First-principles data

crystal  space group  case  method  result
CaAu$_2$In  P6$_3$/mmc, No. 194  gallium atom occupying an indium lattice site, on 1 of 8 sublattice sites  r2SCAN meta-GGA  lattice parameter along the a axis 4.715 angstrom; cell parameter along the c axis 9.145 angstrom; ⟨d⟩ from the doped site to its 6 NNs 2.747 angstrom; change in cell volume per atom -0.926 %
BaMg$_6$Ag$_4$  P$\bar{6}$m2, No. 187  -  r2SCAN meta-GGA  lattice parameter along the a axis 7.925 angstrom; cell parameter along the c axis 4.611 angstrom
Sr3GaO  Pm-3m  -  r2SCAN meta-GGA  lattice parameter along the a axis 5.119 angstrom; mass per unit volume 4.316 g cm⁻³; ⟨d$_{NN}$⟩ 2.771 angstrom; mean bond length at the Ga site for 12-fold coordination 3.620 angstrom
Ti$_2$SiN  R$\bar{3}$m, No. 166  -  r2SCAN meta-GGA  lattice parameter along the a axis 2.980 angstrom; cell parameter along the c axis 19.52 angstrom; mass per unit volume 4.574 g cm⁻³; ⟨d$_{NN}$⟩ 2.233 angstrom; mean bond length at the Si site for 12-fold coordination 2.846 angstrom